Computed values

indium zinc oxide (amorphous, 1 In per 5 Zn), Zn atom (bonded to 4 O at 1.97 to 2.06 Å), non-defective cell, melt-quench realization 6 | HSE06 on r2SCAN geometries (remark: such values missed their lab check; a learned potential made the glass) | ⁶⁷Zn quadrupole coupling C_Q (eQV_zz/h): 21.2 MHz